Computed values

r2SCAN+U predicts that Mg2VO5B (Pbam, No. 55) has a C44 of 50.5 GPa, a C55 of 71.1 GPa and a C66 of 132 GPa.
r2SCAN+rVV10 predicts that C15H12O2 (P2_1, No. 4) has a C44 of 5.2 GPa, a C55 of 3.5 GPa, a C66 of 8.3 GPa, a C15 of 0.2 GPa, a C25 of 1.2 GPa and a C35 of -0.9 GPa.
r2SCAN+rVV10 gives BiS2 (P21) a C46 of -0.1 GPa.
DFT-r2SCAN predicts that Zr6C5 (C2/c) has a C46 of -9.2 GPa.
DFT-r2SCAN gives Al4Ca3Si2 (C2/m, No. 12) a C44 of 43.8 GPa, a C55 of 39.9 GPa, a C66 of 39.5 GPa, a C15 of -18.5 GPa, a C25 of -17.7 GPa and a C35 of -24.3 GPa.
DFT-r2SCAN predicts that MgPt3S6O24 (R3, No. 146) has a C11 of 91.9 GPa, a C12 of 30.0 GPa, a C13 of 36.4 GPa, a C33 of 70.6 GPa, a C44 of 39.0 GPa and a C14 of -2.9 GPa.
DFT-r2SCAN predicts that FeNiPd4 (C2/m) has a C11 of 311 GPa, a C12 of 104 GPa, a C13 of 142 GPa, a C22 of 282 GPa, a C23 of 144 GPa and a C33 of 239 GPa.
DFT-r2SCAN gives Pd4Ti3As4 (Pm, No. 6) a C46 of -0.2 GPa.